ωB97M-V//r²SCAN+rVV10 gives the reaction O-H* + LaCp3 → O-La(C5H5)2* + CpH (LaCp3 = tris(cyclopentadienyl)lanthanum) at a full inhibitor layer of aniline (bound by aniline + OH* → C6H6N* + H2O; 4.2 per nm²), less one molecule per cell, on amorphous HfO2 with 6.7 OH per nm² (1.19 nm² cell) (remark: not checked against measurements; a surface atom is drawn up, over an unknown barrier; an unconfirmed saddle; one patch of a glass that a learned potential made) a transition-state energy (relative to the separated reactants) of 1.08 eV, an activation barrier (from the adsorbed state) of 2.46 eV and a shift of the transition-state energy by the inhibitor (inhibited less uninhibited surface, each at its best site) of 2.21 eV.
rev-vdW-DF2//r²SCAN+rVV10 predicts that the reaction C3H7O* → C3H7* + O* at a full inhibitor layer of isopropanol (bound by iPrOH → C3H7O* + ½ H2; 3.4 per nm²) on bare Cu(111) (1.48 nm² cell) (remark: r2SCAN+rVV10 missed its lab check on layers' densities and losses; the products may lie far above their lowest places) has a reaction energy (to the adsorbed products) of 1.41 eV.
r²SCAN+rVV10 gives a full inhibitor layer of bis(dimethylamino)dimethylsilane (bound by SiMe2(NMe2)2 → SiC4H12N* + C2H6N*) on bare cubic TaN(100), distorted (1.54 nm² cell, 1.3 molecules per nm²) (remark: its electronic state is in doubt) a work function of 2.20 eV.
transition-state theory on ωB97M-V//r²SCAN+rVV10 predicts that MoO2Cl2 adsorbed on a full inhibitor layer of trimethoxy(propyl)silane (bound by Si(nPr)(OMe)3 + H* → SiC5H13O2* + CH4O; 2.0 per nm²), less one molecule per cell, on amorphous WO₃ slab with a surface OH density of 4.1 per nm², modeling the native oxide on tungsten (1.46 nm² of surface per supercell) (remark: not checked against measurements; one patch of a glass that a learned potential made; with estimated vibrations) has a log10 of the rate constant of molecular desorption in s⁻¹ (250 °C) of 12.0.
transition-state theory on r²SCAN+rVV10 gives H2O adsorbed on a full inhibitor layer of ethanethiol (bound by EtSH → C2H5S* + ½ H2; 6.1 per nm²) on W (110), bare (1.48 nm² slab cell, gas phase at 10 Pa) (remark: this method missed its lab check on layers' densities and losses) a log10 of the equilibrium fractional coverage by the intact molecule, ignoring reactions (250 °C) of -7.8.
transition-state theory on HSE06-D3(BJ)//r²SCAN+rVV10 gives the reaction [C2H3O2]* + MoO2(acac)2 → acac* + [C2H3O2]MoO2(acac)* (MoO2(acac)2 = bis(acetylacetonato)dioxomolybdenum) at a full inhibitor layer of acetic acid (bound by AcOH + OH* → C2H3O2* + H2O; 5.4 per nm²) on amorphous Al₂O₃ with 7.2×10¹⁴ OH/cm² (1.11 nm² slab cell, gas phase at 10 Pa) (remark: not checked against measurements; a higher saddle may lie on the way; crowded by its periodic images; from a constrained structure, not a true saddle; one patch of a glass that a learned potential made; the reference layer relaxed to a lower form; the slab has a lower form; with estimated vibrations) a log10 of the rate constant of the reaction from the adsorbed state in s⁻¹ (250 °C) of -21.9.
optB88-vdW//r²SCAN+rVV10 gives tricarbonyl(trimethylenemethane)ruthenium adsorbed on a full inhibitor layer of aniline (bound by aniline → C6H6N* + ½ H2; 3.0 per nm²), less one molecule per cell, on bare Rh(111) (0.99 nm² cell) (remark: not checked against measurements; its electronic state is in doubt; r2SCAN+rVV10's magnetism here may be an artefact) a molecular adsorption energy (negative if bound) of -0.86 eV.
optB88-vdW//r²SCAN+rVV10 predicts that the reaction [C2H3O2]* + MoO2Cl2 → Cl* + [C2H3O2]MoO2Cl* at a full inhibitor layer of acetic acid (bound by AcOH + OH* → C2H3O2* + H2O; 4.1 per nm²), less one molecule per cell, on Mo native oxide, modeled as a-MoO₃ with 4.1 OH/nm² (1.46 nm² of surface per supercell) (remark: not checked against measurements; a structure isn't fully relaxed; one patch of a glass that a learned potential made; the reference layer relaxed to a lower form) has a reaction energy (from the separated reactants to the adsorbed products) of -0.80 eV.
r²SCAN+rVV10 gives the reaction [C4H10O3Si]* + Ru(tmm)(CO)3 → [C4H10O3Si]Ru(tmm)(CO)2* + CO (Ru(tmm)(CO)3 = tricarbonyl(trimethylenemethane)ruthenium) at a full inhibitor layer of butyltrihydroxysilane (bound by Si(nBu)(OH)3 → SiC4H11O3* + ½ H2; 5.1 per nm²), less one molecule per cell, on bare Ru(0001) (1.57 nm² cell) (remark: not checked against measurements; the reference layer relaxed to a lower form) a transition-state energy (relative to the separated reactants) of 1.51 eV, an activation barrier (from the adsorbed state) of 2.07 eV, a reaction energy (from the separated reactants to the adsorbed products) of 1.32 eV and a reaction energy (from the separated reactants to the separated products) of 1.42 eV.
r²SCAN+rVV10 gives the reaction O-[C3H9Si]* + Ru(EtCp)(NC4H4) → O-Ru(NC4H4)* + [C3H9Si]EtCp (Ru(EtCp)(NC4H4) = (ethylcyclopentadienyl)(pyrrolyl)ruthenium) at a full inhibitor layer of (dimethylamino)trimethylsilane (bound by SiMe3(NMe2) + H* → SiC3H9* + C2H7N; 2.8 per nm²), less one molecule per cell, on amorphous SiO2 with 4.1 OH per nm² (1.45 nm² cell) (remark: not checked against measurements; one patch of a glass that a learned potential made; the slab has a lower form) a reaction energy (from the separated reactants to the adsorbed products) of 2.60 eV and a reaction energy (from the separated reactants to the separated products) of 3.63 eV.
transition-state theory on r²SCAN+rVV10 gives the reaction O-H* + Hf(NEtMe)4 → O-Hf(NEtMe)3* + HNEtMe (Hf(NEtMe)4 = tetrakis(ethylmethylamido)hafnium) on disordered RuO2 layer on Ru(0001), with 3.8 OH per nm² (a model of ruthenium's native oxide) (1.57 nm² cell, gas at 10 Pa) (remark: this method missed its lab check on sticking probabilities; a by-product's leaving isn't counted; a lower path may exist; a lower, reacted state exists; a structure isn't fully relaxed; assumes that the by-product leaves before the product settles; includes a change of the surface's moments; includes a rearrangement of the surface; its electronic state is in doubt; one patch of a glass that a learned potential made; the product can fall back, so it assumes a further step that takes 1 s; with estimated vibrations) a log10 of the net rate per site in s⁻¹, ignoring competing reactions (150 °C) of 2.5, a log10 of the net rate per site in s⁻¹, ignoring competing reactions (250 °C) of 2.5, a log10 of the net rate per site in s⁻¹, ignoring competing reactions (350 °C) of 3.8 and a log10 of the net rate per site in s⁻¹, ignoring competing reactions (450 °C) of 4.0.
rev-vdW-DF2//r²SCAN+rVV10 gives the reaction Ru(tmm)(CO)3 → Ru(tmm)(CO)2* + CO* (Ru(tmm)(CO)3 = tricarbonyl(trimethylenemethane)ruthenium) at a full inhibitor layer of butanoic acid (bound by nPrCOOH → C4H7O2* + ½ H2; 5.6 per nm²), less one molecule per cell, on bare TiN(100) (1.78 nm² cell) (remark: not checked against measurements; a higher saddle may lie on the way; from a constrained structure, not a true saddle) a transition-state energy (relative to the separated reactants) of 2.51 eV and a shift of the transition-state energy by the inhibitor (inhibited less uninhibited surface, each at its best site) of 2.81 eV.
transition-state theory on HSE06-D3(BJ)//r²SCAN+rVV10 predicts that the reaction MoF6 → MoF6* (in which the surface's Si-Ge bond parts) on Si₀.₅Ge₀.₅(100) surface in which each Si–Ge dimer has OH on Si and H on Ge, with the OH alternating between the two sides of the row (1.22 nm² slab cell, gas phase at 10 Pa) (remark: r2SCAN+rVV10 missed its lab check on sticking probabilities; a spin crossing wasn't calculated; an electron probably moves on adsorption; its electronic state is in doubt; one random arrangement of the alloy; other bonds change too; the path was followed in a higher electronic state; with estimated vibrations) has a log10 of the net rate per site in s⁻¹, ignoring competing reactions (150 °C) of 4.2, a log10 of the net rate per site in s⁻¹, ignoring competing reactions (250 °C) of 4.2, a log10 of the net rate per site in s⁻¹, ignoring competing reactions (350 °C) of 4.1 and a log10 of the net rate per site in s⁻¹, ignoring competing reactions (450 °C) of 4.1.
transition-state theory on rev-vdW-DF2//r²SCAN+rVV10 gives the reaction [C2H5O]* + HfCl4 → Cl* + [C2H5O]HfCl3 at a full inhibitor layer of ethanol (bound by EtOH → C2H5O* + ½ H2; 5.4 per nm²), less one molecule per cell, on Co (0001), bare (1.47 nm² slab cell, gas phase at 10 Pa) (remark: not checked against measurements; from a constrained structure, not a true saddle; the reference layer relaxed to a lower form; the top may be a constrained point on the way into the layer; with estimated vibrations) a Arrhenius activation energy of the reaction from the adsorbed state (250 °C) of 0.39 eV, a log10 of the rate constant of the reaction from the adsorbed state in s⁻¹ (250 °C) of 8.7 and a log10 of the reaction probability per collision (250 °C) of -6.0.
transition-state theory on r²SCAN+rVV10 (no better than guessing on published processes) gives the initial uptake of MoO2Br2 with no inhibitor on Ru(0001) capped with a disordered RuO₂ layer bearing 3.8 OH/nm² (ruthenium native-oxide model) vs. amorphous SiO₂ with 4.1 OH/nm² (precursor pressure of 10 Pa) (remark: this method missed its lab check on sticking probabilities; first steps on ideal surfaces, not a film's selectivity; one patch of a glass that a learned potential made; the limits are for a further step that takes 1 s or no time; the slab has a lower form; this approach missed its lab check on selectivity) a lower limit of log10 of the uptake rate on oxidised Ru over that on SiO2 (250 °C) of 2.2, a lower limit of log10 of the uptake rate on oxidised Ru over that on SiO2 (400 °C) of 2.8, a lower limit of log10 of the uptake rate on oxidised Ru over that on SiO2 (550 °C) of 3.2, a upper limit of log10 of the uptake rate on oxidised Ru over that on SiO2 (250 °C) of 4.6, a upper limit of log10 of the uptake rate on oxidised Ru over that on SiO2 (400 °C) of 4.7 and a upper limit of log10 of the uptake rate on oxidised Ru over that on SiO2 (550 °C) of 4.7.
transition-state theory on r²SCAN+rVV10 gives the reaction MoCl5 → MoCl4* + Cl* at a full inhibitor layer of acetylacetone (enol) (bound by Hacac + OH* → C5H7O2* + H2O; 3.0 per nm²) on hydroxylated m-ZrO₂(1̄11) with 4.5 bridging OH/nm² (1.33 nm² slab cell, gas phase at 10 Pa) (remark: not checked against measurements; from a constrained structure, not a true saddle; the adsorbed precursor is ionized, so this holds only at about one per cell; the inhibitors move aside, over an unknown barrier; the top may be a constrained point on the way into the layer; with estimated vibrations) a log10 of the prefactor of the reaction from the adsorbed state in s⁻¹ (400 °C) of 12.0 and a log10 of the rate constant of the reaction from the adsorbed state in s⁻¹ (400 °C) of -0.6.
transition-state theory on rev-vdW-DF2//r²SCAN+rVV10 gives the reaction HfCl4 → HfCl3* + Cl* at a full inhibitor layer of butanethiol (bound by BuSH + OH* → C4H9S* + H2O; 5.7 per nm²), less one molecule per cell, on OH-terminated wz-CoO(0001), 5.7 bridge-bonded OH per nm², a model for cobalt's native oxide (1.40 nm² slab cell, gas phase at 10 Pa) (remark: not checked against measurements; from a constrained structure, not a true saddle; the top may be a constrained point on the way into the layer; the top of the way in, as none of the reaction's own was located; this method nearly closes the oxide's gap; with estimated vibrations) a log10 of the rate constant of the reaction from the adsorbed state in s⁻¹ (250 °C) of 0.6.
transition-state theory on optB88-vdW//r²SCAN+rVV10 predicts that MoO2Cl2 adsorbed on a full inhibitor layer of (dimethylamino)trimethylsilane (bound by SiMe3(NMe2) + H* → SiC3H9* + C2H7N; 2.8 per nm²), less one molecule per cell, on hydroxylated wurtzite ZnO(0001) (5.6 bridging OH/nm²) (1.44 nm² of surface per supercell) (remark: not checked against measurements; the polar slab has an unscreened field; with estimated vibrations) has a Arrhenius activation energy of molecular desorption (400 °C) of 2.16 eV, a log10 of the rate constant of molecular desorption in s⁻¹ (250 °C) of -2.3, a log10 of the rate constant of molecular desorption in s⁻¹ (400 °C) of 2.4 and a log10 of the rate constant of molecular desorption in s⁻¹ (550 °C) of 5.3.